When Pt incorporated on the Al sublattice in CaTi2O4-type MgAl₂O₄ (substitution level 1/12) is calculated with DFT (LDA), the net spin magnetic moment per cell is 1 μ_B and the maximum atom-resolved spin moment is 0.570 μ_B.